{"compound": "amorphous hafnium lanthanum silicon oxynitride (Hf0.5La0.39Si0.11O0.775N0.687)", "method": "r2SCAN+rVV10", "remark": "a learned potential made the glass; this method failed its lab check; its conductivities tend to be low", "κAF(100 K) [W m⁻¹ K⁻¹]": 0.372, "κAF(150 K) [W m⁻¹ K⁻¹]": 0.490, "κAF(200 K) [W m⁻¹ K⁻¹]": 0.576, "κAF(250 K) [W m⁻¹ K⁻¹]": 0.638, "κAF(400 K) [W m⁻¹ K⁻¹]": 0.735, "κAF(500 K) [W m⁻¹ K⁻¹]": 0.765}